Within GGA-PBEsol, trigonal CrTiHfN₃ in P3m1 (ε = +2.4% along [0001], all other strain components zero) is found to have a net spin moment of 0.00 μB/atom.

trigonal MoPtSeTe₃ in P3m1 was studied in rev-vdW-DF2, where its formation energy from the elements equals -0.11 eV per atom.

monoclinic AgCuAl₃ in Cm (uniaxially strained by +0.8% along [100]) was studied in DFT-LDA, where its volume equals 14.8 Å3/atom.

hexagonal PbSi₄C₇ in P6̄ (pressure: 1 GPa) was studied in PET-OMat-S+D3(BJ) (machine-learned potential), where its volume equals 12.8 Å3/atom.

Within GGA-PBE, NbWCN in P3m1 is found to have a formation energy from the elements of -0.40 eV per atom.

Within DFT-LDA, hexagonal MnNi in P6̄m2 (remark: not the ground state; doubtful) is found to have a min. optical phonon freq. at Γ (imag. as negative) of 192.9 1/cm.

Within PBEsol+D3, cubic Rb₂KAlF₆ in Fm3̄m is found to have a formation energy from the elements of -3.36 eV per atom.

A nanosheet of ZrPtSe₃Te (biaxial in-plane strain ε = -1%) was studied in GGA-PBE, where its vacuum work function equals 4.37 eV.